Simulation summary

With r2SCAN+rVV10, we obtain for TaSnSe4 (space group P2/m) a calculated electronic band gap of 0.00 eV.
Calculations on tetragonal Mg<sub>4</sub>SiGe (space group No. 123) with PBE (remark: doubtful: the gap is so narrow that the bands may be crossed or inverted) yield a calculated direct gap E<sub>g</sub>,dir of 0.175 eV.
With r²SCAN, we obtain for a S dopant on an O site in cubic Sr<sub>2</sub>MgReO<sub>6</sub> (space group No. 225) (1-in-24 replacement) (remark: doubtful: it includes the strain energy of another functional's geometry) a substitutional energy of 3.97 eV.
With PBEsol, we obtain for a Ge dopant on a Si site in monoclinic Ag<sub>2</sub>ZnSiO<sub>4</sub> (space group No. 7) (1-in-4 replacement) a substitutional energy of 3.34 eV.